Compound, Space group, System, Functional, Remark, Result
polar o-Hf0.5Zr0.5O2 with 6.25% of the cations replaced by Ba and 3.12% of the O sites left vacant as compensation, -, "εxx = εyy = 0% referred to the polar phase's (001) plane, this phase's own lowest-energy orientation, one SQS realization, Hf15Zr15Ba2O62", r2SCAN+rVV10, not checked against measurements, shortest edge of the pseudocubic cell 5.035 Å; middle edge of the pseudocubic cell 5.121 Å; longest edge of the pseudocubic cell 5.297 Å
Ru, P63/mmc, "periodically ordered alloy containing 1 Cu_Ru per 16 Ru lattice sites, charge-neutral Ru15Cu cell with P-6m2 symmetry, under [0001] uniaxial tensile stress, remaining stresses zero", r2SCAN, "run without spin, though a magnetic state lies lower at the highest stress", distance between the Ru-Ru neighbours that the load stretches most (at 0% tensile strain) 2.634 Å; distance between the Ru-Ru neighbours that the load stretches most (at 1% tensile strain) 2.649 Å; distance between the Ru-Ru neighbours that the load stretches most (at 2.5% tensile strain) 2.672 Å; distance between the Ru-Ru neighbours that the load stretches most (at 5% tensile strain) 2.716 Å; distance between the Ru-Ru neighbours that the load stretches most (at 7.5% tensile strain) 2.776 Å; distance between the Ru-Ru neighbours that the load stretches most (at 8.8% tensile strain) 2.838 Å
α-cristobalite SiO2(101) slab bearing 4.9 single silanols (≡Si-OH) per square nanometer of surface, -, "band of the symmetric C-H stretch of CH3 bonded to Si (3 modes per cell) at the reacting site before the step O-SiMe3* + AlMe3 → O-AlMe2* + SiMe4 (earlier: SiMe3(NMe2) binds at O-H and loses NMe2 as HNMe2), simulation cell of 1.6 nm²", r2SCAN+rVV10, such values missed their lab check in r2SCAN+rVV10, harmonic wavenumber (intensity-weighted mean) 3008 cm-1; anharmonic wavenumber (Morse estimate) 2882 cm-1; harmonic wavenumber with D in place of H 2162 cm-1
Ga2O3 in the amorphous state, -, "O atom (of a hydroxyl; neighbours Ga at 1.85 Å (which has 5 O), Ga at 2.01 Å (6 O); H at 1.003 Å; 1.0 Å from the defect) at interstitial H (charge -1; as a hydroxyl; nearest metals Ga at 2.4 Å, Ga at 2.5 Å, Ga at 2.7 Å, Ga at 3.3 Å and Ga at 3.3 Å)", r2SCAN, "not checked against measurements; a learned potential made the glass; metals trap two of the electrons; includes a lasting rearrangement of the glass; without the cell's charged background, about 0.2 eV higher per unit of positive charge; with the core hole its sign may differ", initial-state O 1s binding-energy shift (relative to its element's mean in the defect-free film) -0.07 eV; initial-state O 1s binding-energy shift (relative to the same atom without the defect) -0.01 eV
ScF3(100) at its fivefold site, -, "reaction Sc* + F* + Hacnac(g) → Sc(acnac)* + HF(g) (acnac = 4-iminopent-2-en-2-olate) at a top Sc atom (originally bonded to 5 F), 1.62 nm² cell", rev-vdW-DF2//r2SCAN+rVV10, not checked against measurements; includes a rearrangement of the surface, reaction energy of the ligand's uptake -0.30 eV
reaction IrCp(CO)2* → IrCp(CO)* + CO* on Ir(211) precovered with 7.7 CO per nm², -, A = 1.82 nm², harmonic transition-state theory on RPBE//rev-vdW-DF2, "may be too fast, as any rise to the separated fragments isn't counted", "log10 of the reaction probability per collision from the gas (300 °C, if the layer doesn't block it) -14.0"
GaN, -, "Si substitutional on Ga adjacent to F in an interstitial position, charge 0, Cs symmetry, local vibrational mode: the 8th highest of 10 found about its light atoms, in a phonon gap", r2SCAN, further local modes may be missing, angle of the motion from the c axis (for the defect's Si) 90 degrees
interstitial O near the interface of amorphous Al2O3 on amorphous SiO2, -, "0.3 Å into the amorphous SiO2 from interface 2, bonded to 1 Al + 1 O + 1 Si at charge 0, bonded to 3 Al at charge -2, Fermi level at the VBM of amorphous Al2O3, against O2 molecules", HSE06, one site in one model; not checked against measurements, formation energy (charge 0) 1.33 eV
InAlP2 (P-4m2) doped with silicon to 6.8×10²⁰ cm⁻³ (6.25% of the indium sites), -, "chemically ordered alloy, periodic neutral impurities, r2SCAN lattice of the undoped host, spin-orbit coupling neglected", LAK on r2SCAN geometries, not checked against measurements; the sampled k-points may miss some valleys, Fermi level above the conduction band edge 0.206 eV
non-crystalline In–Ga–Zn oxide with [In]:[Ga]:[Zn] = 1:4:1, -, "Ga atom (bonded to 4 O; to 5 O without the defect; 2.42 Å from the defect) at an O vacancy holding two H (charge 0; as two H on metals; the missing O was bonded to 3 Ga and 1 Zn; nearest metals Ga at 1.7 Å, Ga at 2.0 Å, Ga at 2.4 Å, Zn at 2.7 Å and Ga at 3.5 Å)", r2SCAN, not checked against measurements; a learned potential made the glass; with the core hole its sign may differ, initial-state Ga 1s binding-energy shift (relative to its element's mean in the defect-free film) 0.30 eV; initial-state Ga 1s binding-energy shift (relative to the same atom without the defect) 0.34 eV
fcc Cu symmetric tilt Σ5 (310)/[001] GB with Rh solute, -, "solute on the Cu site 2.7 Å away from the interface plane, boundary area of 0.81 nm² per solute atom", r2SCAN, this method missed its lab check, segregation energy from a substitutional site in bulk Cu (negative if bound) 0.10 eV
non-crystalline In–Ga–Zn oxide with [In]:[Ga]:[Zn] = 1:3:6, -, "O atom (bonded to 1 In, 2 Ga and 1 Zn; 3.11 Å from the defect) at an O vacancy (charge 0; the missing O was bonded to 2 Ga and 1 Zn; nearest metals Ga at 1.5 Å, Ga at 1.6 Å, Zn at 2.4 Å, Ga at 3.3 Å and Zn at 3.5 Å)", HSE06 on r2SCAN geometries, such values missed their lab check; a learned potential made the glass, quadrupole coupling C_Q of ¹⁷O -2.97 MHz
"thermal ALD of TiSi on TiSi(210) with Si termination (lattice axes b < c < a), Ti(N(CH3)2)4 then Si3H8", -, "doses: 10 Pa for 2 s then 100 Pa for 10 s, with 5 s purges", a mean-field microkinetic model on r2SCAN+rVV10//rev-vdW-DF2 (worse than guessing on published processes), "this model missed its lab check; growth from the precursor alone may be false; the model has no sink for the precursor's carbon, so any that stays limits growth; saturation is unsure, as dense layers rebuild the surface; no growth of TiSi, with solid SiC favoured; that may be false, as this functional puts deposition too far uphill", net Si growth per cycle (100 °C) 0.00 atoms/nm²; net Ti growth per cycle (100 °C) 0.00 atoms/nm²
beta-Si3N4, -, "Al substitutional on Si adjacent to a Hf substitutional on Si, charge 0, spin 1/2, about Cs symmetry, nucleus: Si with 4 N at 1.71 to 1.72 Å, 1.72 Å from the atom with the most spin", DD-PBE0 on HSE06 geometries, the isotropic part lacks core polarization, isotropic ²⁹Si hyperfine coupling a 25.1 MHz; axial ²⁹Si hyperfine coupling b (A∥ = a + 2b) 0.36 MHz
regular Si atom (as a self-trapping site) near the interface of SiO2 on Si3N4, -, "2.4 Å deep in the a-Si3N4 layer measured from interface 1, bonded to 4 N", HSE06, one site in one model, net spin moment (charge state 0) 0.00 μB
gas-phase formation of Ga(CH3O)F2 and HF from GaF3 and CH3OH by protonolysis, -, -, ωB97M-V//ωB97X-D3(BJ), -, Gibbs energy of reaction at 100 °C and 1 bar 20.5 kJ/mol; Gibbs energy of reaction at 200 °C and 1 bar 21.4 kJ/mol; Gibbs energy of reaction at 300 °C and 1 bar 22.3 kJ/mol; Gibbs energy of reaction at 400 °C and 1 bar 23.2 kJ/mol
4H-SiC, -, "Mg substitutional on Si adjacent to a Si vacancy, kk configuration on Si sites, total magnetic moment 0 μ_B for q = 0 and 1 μ_B for q = -1, metastable configuration for q = -1", HISS, "the same atoms are lower as another defect; the spin is unsure; may be a broken-symmetry spin state; such barriers missed their lab check, and real ones can be far lower", Marcus capture barrier (hole capture at charge -1) 1.33 eV
α-Al2O3, R-3c, "N on O's site next to Zr on Al's site, charge +1, spin 1/2, about C1 symmetry, nucleus: Zr with 5 O at 1.97 to 2.17 Å and 1 N at 2.18 Å, part of the defect, 2.18 Å from the atom with the most spin", HSE06, the isotropic part is numerically unsure by about 3 MHz; the isotropic part lacks core polarization, principal ⁹¹Zr hyperfine value (smallest in size) -30.3 MHz; principal ⁹¹Zr hyperfine value (middle in size) -31.3 MHz; principal ⁹¹Zr hyperfine value (largest in size) -64.8 MHz
the reaction SiH2Cl2* → SiH2Cl* + Cl* on Ni/Si-terminated NiSi(111) precovered with 1.7 CH2CHCH2 per nm², -, 1.16 nm² cell, harmonic transition-state theory on r2SCAN+rVV10//rev-vdW-DF2, the same calculation in rev-vdW-DF2 missed its lab check on clean surfaces' barriers; the saddle is mainly another motion than the bond's breaking, "log10 of the forward rate constant in s⁻¹ (200 °C) 11.6; log10 of the forward rate constant in s⁻¹ (300 °C) 11.6; log10 of the forward rate constant in s⁻¹ (400 °C) 11.6; log10 of the backward rate constant in s⁻¹ (300 °C, per site at unit coverages) -1.9"
BaTiO3, P4mm, "tetragonal perovskite, shear loading on (010) toward [101] with all other stresses fully relaxed", r2SCAN, "in r2SCAN the structure is unstable, or nearly so, even before it's strained", true shear stress (at 1.4% shear strain) 1.03 GPa
reaction Ni(CO)* → Ni* + CO* on Al/Ni-terminated NiAl(110) precovered with 4.3 Al(CH3) per nm², -, A = 0.94 nm², r2SCAN+rVV10//rev-vdW-DF2, "the same calculation in rev-vdW-DF2 missed its lab check on clean surfaces' barriers; the barrier may be too high, as the path starts above the reactants' lowest state", "activation barrier from the adsorbed reactant 2.01 eV; reverse activation barrier from the separately adsorbed products 1.29 eV; energy of the transition state less that on the clean surface, both relative to the gas -0.57 eV"
Al diffusion along the coincidence interface of Ru(0001) with Ta-terminated WC-type TaN(0001), -, "16:13 lattice match, 13.9° rotation, strains of 2.2% and 2.2% in TaN", RPBE, the same calculation in r2SCAN missed its lab check; an idealized interface, "activation energy including any defect formation (along [2-1-10]) 3.44 eV; activation energy including any defect formation (along [01-10]) 3.44 eV; activation energy in the easiest direction minus the bulk's -1.00 eV; activation energy in the easiest direction minus the bulk's, plus the segregation energy -1.30 eV"
H2SO4-assisted hydrolysis of the Si–N bond in the silicon nitride cluster model SiF3-NHSiH3 in aqueous solution, -, "with 3 extra water molecules treated explicitly, 1 mol L⁻¹ preassembled etchant, via an associative pathway", PBE0-D3(BJ)/SMD//B3LYP-D4, "this method missed its lab check; the change with temperature is unreliable; rough, as its top isn't a saddle; ωB97M-V's Si-N barriers are far below those from measured etch rates", "log10 of the Eyring rate per bond in s⁻¹ (80 °C, 1 mol/L of preassociated etchant) 5.6; log10 of the Eyring rate per bond in s⁻¹ (160 °C, 1 mol/L of preassociated etchant) 5.1"
hydroxylated monoclinic HfO2 (-111) facet with 2.3 terminal OH and 2.3 μ-OH groups per nm², -, "surface O atom (bonded to 2 Hf, and to Sn of the adsorbate; 0.6 Å below the adsorbate-free surface's top heavy atom) beside the adsorbed product of the step O-H* + O-Sn(NMe2)3* → (O)2Sn(NMe2)2* + HNMe2 (earlier: Sn(NMe2)4 binds at O-H and loses NMe2 as HNMe2), θ = 0.76 nm⁻²", r2SCAN+rVV10, the product may have lower forms, shortest bond length O-Hf 2.16 Å; longest bond length O-Hf 2.17 Å; bond length O-Sn (to the adsorbate) 2.01 Å
C, Fd-3m, "substitutional Mg adjacent to substitutional Mg, charge -2, atom: Mg with 6 C at 1.94 to 2.29 Å and 1 Mg at 2.12 Å, part of the defect", HSE06 ΔSCF on r2SCAN geometries, "such values missed their lab check, which had only other elements; one k-point can split like atoms by about 0.3 eV; the frozen core may make Mg's shifts 10 to 20% too large", core-level Mg 2p binding-energy shift (relative to Mg on C's site at charge -2) 1.20 eV
amorphous In-Ga-Zn oxide (In:Ga:Zn = 3:1:1), -, "O atom (neighbours Ga at 1.97 Å (which has 5 O), In at 2.13 Å (6 O), In at 2.13 Å (6 O), In at 2.60 Å (5 O); 2.71 Å from the defect) at an O vacancy holding two H (charge 0; as two H on metals; the missing O was bonded to 4 In; nearest metals In at 2.1 Å, In at 2.2 Å, In at 2.4 Å, In at 2.6 Å and In at 3.8 Å)", r2SCAN, not checked against measurements; a learned potential made the glass; the structure isn't a minimum in HSE06; with the core hole its sign may differ, initial-state O 1s binding-energy shift (relative to its element's mean in the defect-free film) -0.31 eV; initial-state O 1s binding-energy shift (relative to the same atom without the defect) -0.38 eV
elementary step Hf(NH2)Br4* → Hf(NH)Br4* + H* at the Hf/N-terminated (100) surface of HfN, -, -, r2SCAN+rVV10//rev-vdW-DF2, the same calculation in rev-vdW-DF2 missed its lab check, activation barrier from the adsorbed reactant 1.36 eV
bare Mo(110), -, "band of the Al-O stretch of O bonded to Al, C and two Mo (mixed with the skeletal bend at O bonded to Al, C and two Mo; skeletal bend at Mo bonded to Al, 10 Mo and O; the higher in wavenumber of 2 such; one mode per cell) at the reacting site after the step AlMe2(OiPr) → AlMe(OiPr)* + Me*, 1.1 nm² cell", PBEsol, not checked against measurements; the product may have lower forms, "infrared intensity (per cell, field normal to the surface) 0.3 km/mol"
solid Gd(C9H15O2)3(phen) (C9H15O2 has SMILES CC(C)C(=O)C=C([O-])C(C)C), -, "molecular crystal, space group P21/c, Z = 4 in the primitive cell, hypothetical structure based on the Dy analogue", r2SCAN-D4//rev-vdW-DF2, the same calculation in rev-vdW-DF2 missed its lab check on differences between like compounds, static sublimation energy (no vibrations) 179.0 kJ/mol; sublimation enthalpy at 298 K (estimated as the static energy minus 2RT) 174.1 kJ/mol; D4 dispersion part of the static sublimation energy 129.7 kJ/mol
HfZrO4, Pc, "La on Zr's site next to Ta on Hf's site, polar orthorhombic phase, Hf and Zr in alternate (001) planes, charge +1, spin 1/2, about C1 symmetry, nucleus: Hf with 7 O at 2.02 to 2.28 Å, 4.02 Å from the atom with the most spin", PBEsol on HSE06 geometries, "a lower, rearranged state exists; the isotropic part lacks core polarization", isotropic ¹⁷⁷Hf hyperfine coupling a 8.39 MHz; axial ¹⁷⁷Hf hyperfine coupling b (A∥ = a + 2b) 5.36 MHz
the reaction Rh(acac)(cod)* → Rh(acac)* + cod* on Rh(211) precovered with 7.9 O per nm², -, "1.78 nm² cell, acac: acetylacetonate, cod: 1,5-cyclooctadiene", rev-vdW-DF2, this method missed its lab check on clean surfaces' barriers; the surface itself rearranges; the clean surface was searched harder than the layer; DFT didn't follow the whole path; it binds differently on the clean surface, "energy of the transition state less that on the clean surface, both relative to the gas 2.65 eV"
single Cu adatom on Al(111) with Mn in a quarter of its top layer, -, -, PBEsol, "not checked against measurements; the adatom is metastable, as it's lower once it enters or rearranges the surface; the adatom is partly embedded, or the surface buckles under it; the added element's arrangement is assumed", hopping diffusion barrier in the easiest direction 1.085 eV